Calculated properties

crystal  symmetry  method  remark  B0 [GPa]
tetragonal HfAlSe  #129  MACE-MPA-0 (machine-learned potential)  -  91
orthorhombic ZnSbSe  #31  PET-OMat-S (machine-learned potential)  doubtful: it relaxed to a cell whose proportions differ from the given one's by over 8%  49
trigonal ZrTiNbN3  #156  MACE-MPA-0 (machine-learned potential)  -  269
SnGe4C  I-4m2  PET-OMAD-S (machine-learned potential)  doubtful: the cell is unstable against strain in DFT  79
monoclinic MgCu2GeSe3Te  #8  SevenNet-l3i5 (machine-learned potential)  -  55
hexagonal Zr6RuIn2  #189  PBEsol  -  110
Y4MnFeZn2C2  I4/mmm  r²SCAN  doubtful  110
monoclinic In2STeSe  #9  PET-OMAD-S+D3(BJ) (machine-learned potential)  -  32
tetragonal FrCsAt2  #123  PBEsol  -  12
hexagonal CoMoN2  #194  PBEsol  -  290
SrMgZn2Si2  P-3m1  HSE06  -  58
tetragonal AgAlSiS4  #82  LDA  -  47
trigonal SrYPt2Zn2  #164  HSE06  -  68
tetragonal SrAu2ZnSn  #119  HSE06  -  66
Hg2OTe  I-42d  PBEsol  -  63
Ca4As2ClI  R-3m  PET-OMat-S (machine-learned potential)  -  30